Computed values

Within rev-vdW-DF2//r²SCAN+rVV10, the etch step (*N)(*O)2Si(NH2) + HF(g) + NH3(g) → (*O)2SiF(NH2) + *NH + NH3(g) (HF breaking the Si-N back bond, with NH3 as the proton's relay) on amorphous Si<sub>2</sub>N<sub>2</sub>O surface with 1.7 NH<sub>2</sub>/nm², 3.4 OH/nm² and 3.4 NH/nm² (at the Si atom initially bonded to two O (1.63, 1.64 Å) and two N (1.71, 1.72 Å), 1.72 Å bond cleaved, 1.18 nm² surface cell) (remark: r2SCAN+rVV10 missed its lab check on barriers; a higher saddle may lie on the way; its edge-sharing tetrahedra may be unusually reactive; one patch of a glass that a learned potential made; one site of one small amorphous model; the surface is metastable, as it has a lower form) is found to have a transition-state energy (relative to the separated reactants) of -0.33 eV and a reverse barrier (from an intermediate) of 0.99 eV.
The reaction Ge-O + HBr → Ge-Br + H-O of one molecule with one Ge-O bond in amorphous GeO2 (at one 1.75 Å bond picked for a low transition state, with the attacked Ge bonded to 4 O, and the leaving O to 2 Ge at an angle of 127° to the bond) was studied in PBE0-D3(BJ) on r²SCAN+rVV10 geometries (remark: barely checked against measurements; a learned potential made the glass; probably about 0.2 eV too low, to judge by coupled cluster on molecules; the highest of 2 saddles), where its transition-state energy (relative to the free gas and the empty glass) equals 0.01 eV and its activation barrier (from the molecule's lowest state beside the bond) equals 0.52 eV.
Within PBE0-D3(BJ) on r²SCAN+rVV10 geometries, the reaction Si-O + NH3 → Si-NH2 + H-O of one molecule with one Si-O bond in a-Hf<sub>2</sub>Si<sub>2</sub>O<sub>5</sub>N<sub>2</sub> (representative site, bond length 1.65 Å, first shell of attacked Si: 2 O + 2 N, first shell of leaving O: 1 Si + 2 Hf at 85° and 133° to the bond) (remark: barely checked against measurements; a learned potential made the glass; other bonds change too; probably about 0.2 eV too low, to judge by coupled cluster on molecules; the search is unsure in glasses with a metal; the highest of 2 saddles; includes a lasting rearrangement of the glass; a higher saddle may lie on the way) is found to have a transition-state energy (relative to the free gas and the empty glass) of 2.66 eV.
The reaction O-H* + BCl3 → O-BCl2* + HCl (first ligand exchange) on hydroxylated monoclinic HfO2(-111), with 2.3 terminal OH and 2.3 bridging OH per nm² (1.31 nm² cell) was studied in HSE06-D3(BJ)//r²SCAN+rVV10 (remark: r2SCAN+rVV10 missed its lab check on barriers; a higher saddle may lie on the way; the saddle may be that of another motion), where its transition-state energy (relative to the separated reactants) equals -1.63 eV and its reverse barrier (from an intermediate) equals 0.36 eV.
Within PBE0-D3(BJ) on r²SCAN+rVV10 geometries, the reaction Ge-Ge + H2O → Ge-OH + H-Ge of one molecule with one Ge-Ge bond in a-GeSe (3 typical bonds, averaged) (remark: barely checked against measurements; a learned potential made the glass; probably about 0.2 eV too low, to judge by coupled cluster on molecules; many such bonds gave no path; at some sites the attacked bond doesn't fully break; at some sites it includes a lasting rearrangement of the glass) is found to have a transition-state energy (relative to the free gas and the empty glass) of 1.86 eV.
The reaction Ta-N + H2 → Ta-H + H-N of one molecule with one Ta-N bond in a-Ta<sub>3</sub>N<sub>5</sub> (one representative bond of length 2.01 Å between the attacked Ta (bound to 6 N) and the departing N (bound to 4 Ta, at 87°, 94° and 152° to the bond)) was studied in rev-vdW-DF2 on r²SCAN+rVV10 geometries (remark: barely checked against measurements; a learned potential made the glass; probably about 0.2 eV too low, to judge by coupled cluster on molecules; the search is unsure in glasses with a metal; the attacked bond doesn't fully break), where its transition-state energy (relative to the free gas and the empty glass) equals 1.87 eV and its activation barrier (from the molecule's lowest state beside the bond) equals 1.49 eV.
Within r²SCAN+rVV10, the reaction O-H* + WF6 → O-WF5* + HF (first ligand exchange) on hydroxylated bixbyite Y2O3(111), with 3.1 bridging OH per nm² (1.94 nm² cell) (remark: this method missed its lab check on barriers; a higher saddle may lie on the way; other bonds change too) is found to have a transition-state energy (relative to the separated reactants) of -1.74 eV and a reverse barrier (from the adsorbed products) of 1.57 eV.
The reaction Si-C + CH3OH → Si-OCH3 + H-C of one molecule with one Si-C bond in a-SiC:H with 42 at.% H (modeled as Si<sub>40</sub>C<sub>44</sub>H<sub>60</sub>) (for cleavage of one typical Si–C bond of length 1.86 Å, Si center bound to 1 H and 3 C, departing C bound to 4 Si, angles at C of 95°, 104° and 109° to the bond) was studied in r²SCAN+rVV10 (remark: barely checked against measurements; the glass is a bond-switching model; probably about 0.2 eV too low, to judge by coupled cluster on molecules), where its transition-state energy (relative to the free gas and the empty glass) equals 2.75 eV and its activation barrier (from the molecule's lowest state beside the bond) equals 2.33 eV.
The ligand transfer F* + Sn(acac)2 → acac* + SnF(acac), which hands acac to a top Al atom (originally bonded to 4 F and 2 O) on amorphous AlOF (1.39 nm² surface cell) was studied in ωB97M-V//r²SCAN+rVV10 (remark: r2SCAN+rVV10 missed its lab check on barriers; a lower path may exist; crowded by its periodic images; one site of one small amorphous model; the saddle covers only part of the step; the saddle may be that of another motion; the starting site has a lower form), where its transition-state energy (relative to the separated reactants) equals 0.15 eV.
The reaction Si-N + HCl → Si-Cl + H-N of one molecule with one Si-N bond in amorphous hydrogenated silicon-rich nitride (SiN:H) with 13 atomic percent hydrogen (simulation cell Si<sub>52</sub>N<sub>56</sub>H<sub>16</sub>) (at one 1.76 Å bond picked for a low product, with the attacked Si bonded to 1 H, 2 N and 1 Si, and the leaving N to 3 Si at angles of 119° and 125° to the bond) was studied in rev-vdW-DF2 on r²SCAN+rVV10 geometries (remark: barely checked against measurements; the glass is a bond-switching model; probably about 0.2 eV too low, to judge by coupled cluster on molecules; the highest of 2 saddles; leaves out any barrier to the bond's final parting; a higher saddle may lie on the way), where its transition-state energy (relative to the free gas and the empty glass) equals 0.58 eV and its activation barrier (from the molecule's lowest state beside the bond) equals 0.95 eV.
Within rev-vdW-DF2 on r²SCAN+rVV10 geometries, the reaction Si-O + H2 → Si-H + H-O of one molecule with one Si-O bond in amorphous Si<sub>30</sub>B<sub>8</sub>O<sub>72</sub> (borosilicate glass, 4 B : 15 Si) (minimum over the sampled bonds of this type) (remark: barely checked against measurements; the glass is a bond-switching model; probably about 0.2 eV too low, to judge by coupled cluster on molecules) is found to have a transition-state energy (relative to the free gas and the empty glass) of 2.10 eV.
Within RPBE//r²SCAN+rVV10, the reaction O-H* + AlMe3 → O-AlMe2* + CH4 (first ligand exchange) on GaN(0001) with three quarters of the topmost Ga atoms bearing OH and the remaining quarter bearing H<sub>2</sub>O (1.05 nm² surface cell) (remark: r2SCAN+rVV10 missed its lab check on barriers; the polar slab has an unscreened field) is found to have a transition-state energy (relative to the separated reactants) of 0.21 eV and a reverse barrier (from the adsorbed products) of 2.03 eV.
The reaction Si-H + CH3OH → Si-OCH3 + H2 of one molecule with one Si-H bond in hydrogenated amorphous silicon (a-Si:H) containing 10% hydrogen (H<sub>12</sub>Si<sub>108</sub> supercell) (one selected 1.5 Å bond with a low TS, the attacked Si bonded to H at 1.50 Å and to Si at 2.35, 2.45 and 2.49 Å, the leaving H bonded to 1 Si) was studied in PBE0-D3(BJ) on r²SCAN+rVV10 geometries (remark: barely checked against measurements; a learned potential made the glass; other bonds change too; some cells of the glass have a lower form; probably about 0.2 eV too low, to judge by coupled cluster on molecules; counted from a lower form of the glass), where its transition-state energy (relative to the free gas and the empty glass) equals 1.22 eV.
The reaction Mg(C5H5)2(g) + NH2* → NH(MgC5H5)* + C5H6(g) (exchange with a surface group; the two bonds swap partners) at a surface Al atom on otherwise uncovered (10-10) surface of AlN (neighbouring N capped by H, 1.23 nm² simulation cell) was studied in rev-vdW-DF2//r²SCAN+rVV10 (remark: not checked against measurements; a higher saddle may lie on the way; a lower path may exist; crowded by its periodic images), where its transition-state energy (relative to the separated reactants) equals -0.34 eV and its reverse barrier (from the adsorbed products) equals 0.11 eV.
The etch step (*O)2SiF2 + Cl(g) → (*O)SiClF2 + *O• (Cl• breaking the Si-O back bond, from the Si side; once the site has reacted with 1 HF) on α-cristobalite SiO<sub>2</sub>(101) with 4.9 F atoms per nm² (1.63 nm² surface cell) was studied in RPBE//r²SCAN+rVV10 (remark: r2SCAN+rVV10 missed its lab check on barriers; semilocal DFT tends to lower or remove radicals' barriers; without the halogen atom's spin-orbit coupling), where its transition-state energy (relative to the separated reactants) equals 1.24 eV.
The reaction Zn-O + NH3 → Zn-NH2 + H-O of one molecule with one Zn-O bond in a-InGaZnO<sub>4</sub> (minimum over the sampled bonds of this type) was studied in r²SCAN on r²SCAN+rVV10 geometries (remark: barely checked against measurements; a learned potential made the glass; probably about 0.2 eV too low, to judge by coupled cluster on molecules; the search is unsure in glasses with a metal; the molecule may have easier ways to react; the attacked bond doesn't fully break; includes a lasting rearrangement of the glass; a higher saddle may lie on the way), where its transition-state energy (relative to the free gas and the empty glass) equals 0.29 eV.
Within PBE0-D3(BJ) on r²SCAN+rVV10 geometries, the reaction Si-CH3 + CH3OH → Si-OCH3 + CH4 of one molecule with one Si-CH3 bond in OSG (SiCOH) with one methyl group per Si atom (modeled as Si<sub>22</sub>C<sub>22</sub>O<sub>33</sub>H<sub>66</sub>) (one representative site, d(Si–C) = 1.84 Å, attacked Si bound to 3 O + 1 C, leaving C to 3 H + 1 Si, ∠Si–C–X = 110°, 111°, 113°) (remark: barely checked against measurements; the glass is a bond-switching model; probably about 0.2 eV too low, to judge by coupled cluster on molecules) is found to have a transition-state energy (relative to the free gas and the empty glass) of 2.06 eV and an activation barrier (from the molecule's lowest state beside the bond) of 2.26 eV.
Within RPBE//r²SCAN+rVV10, the etch step (*N)2SiF2 + HCl(g) → (*N)SiClF2 + *NH (HCl breaking the Si-N back bond; once the site has reacted with 1 HF) on non-crystalline Si<sub>3</sub>N<sub>4</sub> with surface concentrations [NH<sub>2</sub>] = 4.3 nm⁻² and [NH] = 4.3 nm⁻² (at the Si atom initially bonded to two F (1.59, 1.60 Å) and two N (1.71, 1.73 Å), 1.71 Å bond cleaved, 1.16 nm² surface cell) (remark: r2SCAN+rVV10 missed its lab check on barriers; a higher saddle may lie on the way; its edge-sharing tetrahedra may be unusually reactive; one patch of a glass that a learned potential made; one site of one small amorphous model; the saddle covers only a later part of the step; the saddle may be that of another motion; the surface is metastable, as it has a lower form) is found to have a transition-state energy (relative to the separated reactants) of 1.06 eV.
The reaction Se-Se + HBr → Se-Br + H-Se of one molecule with one Se-Se bond in a-GeSe<sub>2</sub> (at one 2.41 Å bond picked for a low transition state, with the attacked Se bonded to 1 Ge and 1 Se, and the leaving Se to 1 Ge and 1 Se at an angle of 86° to the bond) was studied in r²SCAN on r²SCAN+rVV10 geometries (remark: barely checked against measurements; a learned potential made the glass; probably about 0.2 eV too low, to judge by coupled cluster on molecules), where its transition-state energy (relative to the free gas and the empty glass) equals 1.05 eV and its activation barrier (from the molecule's lowest state beside the bond) equals 1.04 eV.
Within rev-vdW-DF2//r²SCAN+rVV10, the reaction H2(g) + CH3* → H* + CH4(g) (exchange with a surface group; the molecule's H atom bonds to the surface group's C atom, and the rest of the molecule stays on the surface) at a surface Ga atom on (110) face of GaP, otherwise bare (adsorbate on an adjacent P: H, cell area: 1.25 nm²) (remark: not checked against measurements) is found to have a transition-state energy (relative to the separated reactants) of 1.22 eV and a reverse barrier (from the adsorbed products) of 1.40 eV.
Within RPBE//r²SCAN+rVV10, the etch step (*O)2(*SiCl)SiCl + Cl(g) → (*O)2SiCl2 + *SiCl• (Cl• breaking the Si-Si dimer bond; O inserted in two of its back bonds) on dimer-reconstructed Si(100)-(2×1) surface with each dimer atom capped by one Cl (1.18 nm² surface cell) (remark: r2SCAN+rVV10 missed its lab check on barriers; a lower path may exist; semilocal DFT tends to lower or remove radicals' barriers; without the halogen atom's spin-orbit coupling) is found to have a transition-state energy (relative to the separated reactants) of 0.47 eV.
Within rev-vdW-DF2 on r²SCAN+rVV10 geometries, the reaction S-S + H2O → S-OH + H-S of one molecule with one S-S bond in a-GeS<sub>2</sub> (one 2.06 Å S–S bond picked for a low transition state, attacked S bonded to 1 S and 1 Ge, leaving S bonded to 1 S and 1 Ge at 106° to the bond) (remark: barely checked against measurements; a learned potential made the glass; other bonds change too; probably about 0.2 eV too low, to judge by coupled cluster on molecules) is found to have a transition-state energy (relative to the free gas and the empty glass) of 1.64 eV and an activation barrier (from the molecule's lowest state beside the bond) of 1.84 eV.
Within RPBE//r²SCAN+rVV10, the etch step (*Ge)SiCl3 + Cl(g) → *Ge• + SiCl4(g) (Cl• breaking the last Si-Ge back bond, from the Si side; once the site has reacted with 2 Cl2) on Si<sub>0.5</sub>Ge<sub>0.5</sub>(100)-(2×1), with one Cl on each dimer atom (at a site where one Si atom starts bonded to Cl at 2.07, Cl at 2.07, Cl at 2.09, Cl at 2.68, Ge at 2.55 Å, 1.22 nm² cell) (remark: r2SCAN+rVV10 missed its lab check on barriers; includes the strain of a crowded layer; one random arrangement of the alloy; semilocal DFT tends to lower or remove radicals' barriers; without the halogen atom's spin-orbit coupling) is found to have a transition-state energy (relative to the separated reactants) of 0.26 eV.
Within rev-vdW-DF2 on r²SCAN+rVV10 geometries, the reaction Si-N + HBr → Si-Br + H-N of one molecule with one Si-N bond in amorphous SiOCN containing 11 atomic percent hydrogen (modeled as Si<sub>40</sub>O<sub>40</sub>N<sub>18</sub>C<sub>10</sub>H<sub>14</sub>) (3 typical bonds, averaged) (remark: barely checked against measurements; the glass is a bond-switching model; probably about 0.2 eV too low, to judge by coupled cluster on molecules; many such bonds gave no path; at some sites the attacked bond doesn't fully break) is found to have a transition-state energy (relative to the free gas and the empty glass) of 1.66 eV and an activation barrier (from the molecule's lowest state beside the bond) of 2.14 eV.